Crystal  Symmetry  Case  Theory  Remark  Result
Ti8MnFe5Pd2  I4/mmm  -  BEEF-vdW  doubtful: it includes the strain energy of another functional's geometry  energy of mixing from Ti4Mn3Pd and Ti4Fe3Pd in the P4/mmm structure -13.64 meV/atom
monoclinic Ca3NbVO8 (calcium niobium vanadium oxide)  No. 8  -  GGA-PBEsol  -  formation energy -2.93 eV per atom
orthorhombic Sc-Zn-Sn compound ScZnSn  No. 62  neutral tin vacancy, 24-atom cell  GGA-PBEsol  -  density of states within about 0.4 eV of the Fermi level 0.570 states/eV per atom
YAlSn2  P4/mmm  neutral Sn vacancy, 32-atom cell, from the pure elements  GGA-PBEsol  -  formation energy 0.95 eV
tetragonal CsTlSe2 (cesium thallium selenide)  No. 140  -  HSE06  -  calculated band gap 2.04 eV
Hf-Mn-Rh compound Hf2MnRh  -  (110) slab, about 9 Å thick  GGA-PBEsol  -  calculated band gap 0.00 eV
rhombohedral Ti2SbS  No. 160  -  GGA-PBEsol  -  density of states within about 0.4 eV of the Fermi level 0.643 states/eV per atom
tetragonal V-Cr compound V8Cr(101)  No. 139  11.1 Å film  LDA  doubtful: it includes the strain energy of another functional's geometry  surface energy 3.08 J/m²
monoclinic potassium iododichloride (KICl2)  No. 15  (001) surface, 17.3 Å film  SG4  -  surface energy 0.04 J/m²
cubic Nb-Co-Ag compound NbCo4Ag  No. 216  neutral hydrogen interstitial, 24-atom cell, from the pure elements  TM  doubtful: it includes the strain energy of another functional's geometry  formation energy 0.32 eV
rhombohedral Sc-Rh-Ni compound Sc4RhNi2(0001)  No. 166  7.2 Å film  LDA  doubtful: it includes the strain energy of another functional's geometry  surface energy 1.33 J/m²
orthorhombic Rh-Co-Ir compound RhCo3Ir5  No. 44  -  GGA-PBEsol  doubtful  density of states within about 0.4 eV of the Fermi level 1.332 states/eV per atom; spin polarisation near the Fermi level -0.38 %; largest spin moment on one atom 0.842 μB; energy of mixing from RhCo8 and RhIr8 in the I4/mmm structure 23.39 meV/atom